DFT results

According to r2SCAN shifted to the HSE06 gap, LiPaVO5 in C2/c has a refractive index at long wavelengths of 2.02, an electronic permittivity of 4.09, a refractive index at 589 nm of 2.26, a birefringence at long wavelengths of 0.124, a birefringence at 589 nm of 0.406 and an onset of direct absorption at 1 per μm of 2.25 eV.

According to r2SCAN shifted to the HSE06 gap, La2GeO4Se in Pbcm, No. 57 has a refractive index at long wavelengths of 2.20, an electronic permittivity of 4.83, a refractive index at 589 nm of 2.29, a birefringence at long wavelengths of 0.060, a birefringence at 589 nm of 0.056 and a Abbe number of 17.

At the r2SCAN+U shifted to the HSE06 gap level, SrMg14NiO16 in Pmmm, No. 47 shows a refractive index at long wavelengths of 1.73, an electronic permittivity of 3.00, a refractive index at 589 nm of 1.75, a birefringence at long wavelengths of 0.022, a birefringence at 589 nm of 0.025 and a Abbe number of 56.

According to r2SCAN shifted to the HSE06 gap + SOC, Ca2Pb in Pnma has a refractive index at long wavelengths of 4.08, an electronic permittivity of 16.6, a refractive index at 589 nm of 3.84, a birefringence at long wavelengths of 0.226, a birefringence at 589 nm of 0.296 and an onset of direct absorption at 1 per μm of 0.85 eV.

According to r2SCAN shifted to the HSE06 gap, CsTl(BH4)2 in R-3m, No. 166 has a refractive index at long wavelengths of 1.69, an electronic permittivity of 2.86, a refractive index at 589 nm of 1.72, a birefringence at long wavelengths of 0.013, a birefringence at 589 nm of 0.014 and a Abbe number of 32.

At the r2SCAN shifted to the HSE06 gap level, Sr3Al2N4 in C2/c, No. 15 shows a refractive index at long wavelengths of 2.21, an electronic permittivity of 4.86, a refractive index at 589 nm of 2.30, a birefringence at long wavelengths of 0.056, a birefringence at 589 nm of 0.072 and a Abbe number of 17.

At the r2SCAN+U shifted to the HSE06 gap level, Mn4(PO4)3 in P-1, No. 2 shows a refractive index at long wavelengths of 1.77, an electronic permittivity of 3.15, a refractive index at 589 nm of 1.86, a birefringence at long wavelengths of 0.196, a birefringence at 589 nm of 0.705 and an onset of direct absorption at 1 per μm of 2.00 eV.

At the r2SCAN shifted to the HSE06 gap level, Na2BiIO6 in P21/c shows a refractive index at long wavelengths of 2.08, an electronic permittivity of 4.32, a refractive index at 589 nm of 2.17, a birefringence at long wavelengths of 0.019, a birefringence at 589 nm of 0.024 and a Abbe number of 14.

At the r2SCAN+rVV10 shifted to the HSE06 gap level, C12H12CoN4O4 in C2/c, No. 15 shows a refractive index at long wavelengths of 1.71, an electronic permittivity of 2.93, a refractive index at 589 nm of 1.74, a birefringence at long wavelengths of 0.220, a birefringence at 589 nm of 0.250 and a Abbe number of 29.

At the r2SCAN+rVV10 shifted to the HSE06 gap level, RbNp2Br7 in Cmmm shows a refractive index at long wavelengths of 1.83, an electronic permittivity of 3.37, a refractive index at 589 nm of 1.88, a birefringence at long wavelengths of 0.004, a birefringence at 589 nm of 0.010 and a Abbe number of 26.

As measured, In2Se3 (phase not stated) has an electronic permittivity of 9.53. At the r2SCAN+rVV10 shifted to the HSE06 gap level, In2Se3 in P-3m1 shows a refractive index at long wavelengths of 3.03, an electronic permittivity of 9.16, a refractive index at 589 nm of 3.36, a birefringence at long wavelengths of 0.034, a birefringence at 589 nm of 0.105 and an onset of direct absorption at 1 per μm of 1.18 eV.

According to r2SCAN shifted to the HSE06 gap, Rb3TiF8 in Cmcm has a refractive index at long wavelengths of 1.46, an electronic permittivity of 2.14, a refractive index at 589 nm of 1.48, a birefringence at long wavelengths of 0.095, a birefringence at 589 nm of 0.109 and a Abbe number of 47.

According to r2SCAN+rVV10 shifted to the HSE06 gap, Rb6AuH3Cl2 in C2/m has a refractive index at long wavelengths of 1.71, an electronic permittivity of 2.94, a refractive index at 589 nm of 1.78, a birefringence at long wavelengths of 0.020, a birefringence at 589 nm of 0.035 and a Abbe number of 14.

At the r2SCAN+rVV10 shifted to the HSE06 gap level, InAsS3 in Cmc2_1, No. 36 shows a refractive index at long wavelengths of 3.14, an electronic permittivity of 9.84, a refractive index at 589 nm of 3.77, a birefringence at long wavelengths of 0.281, a birefringence at 589 nm of 0.363 and an onset of direct absorption at 1 per μm of 2.12 eV.

According to r2SCAN shifted to the HSE06 gap, NaPrCr2O8 in I-4m2, No. 119 has a refractive index at long wavelengths of 2.05, an electronic permittivity of 4.19, a refractive index at 589 nm of 2.13, a birefringence at long wavelengths of 0.119, a birefringence at 589 nm of 0.130 and a Abbe number of 17.

Experiment gives HfS2 (P-3m1) a refractive index of 2.49 and an electronic permittivity of 6.2 (in the basal plane, infrared reflectivity). According to r2SCAN shifted to the HSE06 gap, HfS2 (hafnium disulfide) in Fd-3m, No. 227 has a refractive index at long wavelengths of 2.75, an electronic permittivity of 7.55, a refractive index at 589 nm of 3.11, an onset of direct absorption at 1 per μm of 1.67 eV, a calculated onset above band gap of 0.24 eV and an onset of direct absorption at 10 per μm of 2.69 eV.

At the r2SCAN+rVV10 shifted to the HSE06 gap level, CsK2ZrCl8 in P2/m, No. 10 shows a refractive index at long wavelengths of 2.50, an electronic permittivity of 6.24, a birefringence at long wavelengths of 1.819, a birefringence at 589 nm of 1.068, an onset of direct absorption at 1 per μm of 1.62 eV and a calculated onset above band gap of 0.01 eV.

At the r2SCAN+U shifted to the HSE06 gap level, KGdFeO3 in Cmcm, No. 63 shows a refractive index at long wavelengths of 1.87, an electronic permittivity of 3.49, a refractive index at 589 nm of 1.92, a birefringence at long wavelengths of 0.113, a birefringence at 589 nm of 0.121 and an onset of direct absorption at 1 per μm of 3.26 eV.

According to r2SCAN+rVV10 shifted to the HSE06 gap, C14H32CaN10O16 in P-1, No. 2 has a refractive index at long wavelengths of 1.67, an electronic permittivity of 2.80, a refractive index at 589 nm of 1.72, a birefringence at long wavelengths of 0.346, a birefringence at 589 nm of 0.415 and a Abbe number of 20.

According to r2SCAN shifted to the HSE06 gap, BaBi(BF4)F6 in Pnma, No. 62 has a refractive index at long wavelengths of 1.45, an electronic permittivity of 2.09, a refractive index at 589 nm of 1.46, a birefringence at long wavelengths of 0.002, a birefringence at 589 nm of 0.002 and a Abbe number of 53.

At the r2SCAN+rVV10 shifted to the HSE06 gap level, LiSn2IBr4 in C2/m, No. 12 shows a refractive index at long wavelengths of 2.47, an electronic permittivity of 6.11, a refractive index at 589 nm of 2.69, a birefringence at long wavelengths of 0.310, a birefringence at 589 nm of 0.449 and a Abbe number of 8.1.

According to r2SCAN+rVV10 shifted to the HSE06 gap, MgGeI4 in C2/m has a refractive index at long wavelengths of 2.43, an electronic permittivity of 5.89, a refractive index at 589 nm of 2.61, a birefringence at long wavelengths of 0.100, a birefringence at 589 nm of 0.150 and a Abbe number of 9.6.

According to r2SCAN+U+rVV10 shifted to the HSE06 gap, CaCo2Cl6 in C2/m, No. 12 has a refractive index at long wavelengths of 1.71, an electronic permittivity of 2.94, a refractive index at 589 nm of 1.74, a birefringence at long wavelengths of 0.017, a birefringence at 589 nm of 0.020 and a Abbe number of 36.

According to r2SCAN+rVV10 shifted to the HSE06 gap, Na6MoBr12 in R-3 has a refractive index at long wavelengths of 2.51, an electronic permittivity of 6.31, a refractive index at 589 nm of 0.45, a birefringence at long wavelengths of 0.068, a birefringence at 589 nm of 0.231 and an onset of direct absorption at 1 per μm of 1.40 eV.

At the r2SCAN shifted to the HSE06 gap level, orthorhombic lead antimonate in Ima2, No. 46 shows a refractive index at long wavelengths of 2.17, an electronic permittivity of 4.69, a refractive index at 589 nm of 2.24, a birefringence at long wavelengths of 0.031, a birefringence at 589 nm of 0.036 and a Abbe number of 20.

At the r2SCAN shifted to the HSE06 gap level, CaAgP in F-43m shows a refractive index at long wavelengths of 2.91, an electronic permittivity of 8.44, a refractive index at 589 nm of 3.20, an onset of direct absorption at 1 per μm of 1.39 eV, a calculated onset above band gap of 0.03 eV and an onset of direct absorption at 10 per μm of 3.02 eV.

According to r2SCAN+rVV10 shifted to the HSE06 gap, antiperovskite Sr3SbN has a refractive index at long wavelengths of 2.77, an electronic permittivity of 7.68, a refractive index at 589 nm of 3.50, an onset of direct absorption at 1 per μm of 1.02 eV, a calculated onset above band gap of 0.07 eV and an onset of direct absorption at 10 per μm of 2.16 eV.

According to r2SCAN shifted to the HSE06 gap, Rb2NaHgF6 in I4/m, No. 87 has a refractive index at long wavelengths of 1.73, an electronic permittivity of 2.98, a refractive index at 589 nm of 1.41, a birefringence at long wavelengths of 0.079, a birefringence at 589 nm of 0.319 and an onset of direct absorption at 1 per μm of 1.49 eV.

According to r2SCAN+rVV10 shifted to the HSE06 gap, ordered Ba3As1.5P0.5 in P2_1/c, No. 14 has a refractive index at long wavelengths of 2.75, an electronic permittivity of 7.55, a refractive index at 589 nm of 3.58, a birefringence at long wavelengths of 0.077, a birefringence at 589 nm of 0.304 and an onset of direct absorption at 1 per μm of 1.62 eV.

According to r2SCAN+U shifted to the HSE06 gap, BaEr2CoO5 in Immm, No. 71 has a refractive index at long wavelengths of 2.03, an electronic permittivity of 4.10, a refractive index at 589 nm of 2.07, a birefringence at long wavelengths of 0.021, a birefringence at 589 nm of 0.026 and a Abbe number of 35.

At the r2SCAN shifted to the HSE06 gap level, CaEuH2Cl2 in P4mm, No. 99 shows a refractive index at long wavelengths of 1.92, an electronic permittivity of 3.68, a refractive index at 589 nm of 1.99, a birefringence at long wavelengths of 0.038, a birefringence at 589 nm of 0.061 and an onset of direct absorption at 1 per μm of 2.64 eV.

According to r2SCAN shifted to the HSE06 gap, SrPd3Hf4O12 in Im-3, No. 204 has a refractive index at long wavelengths of 2.24, an electronic permittivity of 5.02, a refractive index at 589 nm of 2.32, a Abbe number of 17, an onset of direct absorption at 1 per μm of 3.06 eV and a calculated onset above band gap of 0.08 eV.